Calculated properties

InGaZnO<sub>4</sub> in a low-density amorphous state at 4.75 g/cm³, O atom (neighbours Zn at 1.89 Å (which has 3 O), Zn at 1.96 Å (4 O), In at 2.08 Å (3 O); 4.04 Å from the defect) at an O vacancy (charge +1; the missing O was bonded to 2 In and 1 Zn; nearest metals In at 2.1 Å, Zn at 2.5 Å, In at 2.5 Å, Ga at 3.1 Å and Ga at 3.6 Å) / LAK on r2SCAN geometries (remark: a learned potential made the glass; this form is never the stable one in HSE06) / net s spin on the atom (in its PAW sphere) 0.006 electrons / net p spin on the atom (in its PAW sphere) 0.062 electrons